Calculated properties

| Formula | Space group | Functional | Remark | Result |
|---|---|---|---|---|
| Al₅P₃Se₃ | Pmm2, #25 | HSE06 + spin-orbit coupling | - | thermoelectric power of the undoped crystal at 900 K -418 μV K⁻¹ |
| Cu2ZrTeSeS | C2/m | r²SCAN + spin-orbit coupling | The undoped crystal's own electrons and holes change the coefficient by 10 μV/K or more up to 10¹⁹ per cm³ at 600 K and up to 10¹⁹ at 900 K, and the second set's often at heavier doping and lower temperature too. Those values hang on the gap, and on giving electrons and holes the same relaxation time. r2SCAN usually makes a gap too narrow. HSE06 gives these bands a gap of 0.70 eV | thermoelectric power of the undoped crystal at 300 K 276 μV K⁻¹; thermoelectric power of the undoped crystal at 600 K 163 μV K⁻¹; thermoelectric power of the undoped crystal at 900 K 123 μV K⁻¹ |